First-principles data

Q: What does AM05 give for CuAlTe2 (space group P3m1) (-2% biaxial strain in the (0001) plane)?
A: The lowest optical phonon at the zone centre (negative if imaginary) is 36.45 cm⁻¹.

Task: estimate the GGA-PBEsol result for CuNi2Co2 (space group R-3m, No. 166) (-3% biaxial strain parallel to (0001)).
Answer: density of states within about 0.2 eV of the Fermi level 1.027 states/eV per atom, spin polarisation near the Fermi level -67.20 %, largest spin moment on one atom 1.571 μB, energy relative to the unstrained cell 31.82 meV/atom and mean in-plane stress, positive in tension -17.55 GPa